First-principles data

Formula; Symmetry; Case; Method; Result
tetragonal GaAl4P2As3; #119; +0.75% [110] uniaxial strain; PBEsol; "softest optical mode frequency at q = 0 (negative if unstable) 71.75 cm^-1; mean electronic dielectric constant ε∞ 9.541; static refractive index n(0) averaged over directions 3.089"
In3GaAlN5; R3m; -; r2SCAN+rVV10; hole effective mass mh* harmonically averaged over directions 0.240 m_0
rhombohedral HfZr2S6; #148; -; r2SCAN+D3(BJ); mean atomic volume 22.6 Å³/atom
hexagonal Co3Si; #194; -2.4% [0001] uniaxial strain; GFN1-xTB (tight binding); mean atomic volume 10.4 Å³/atom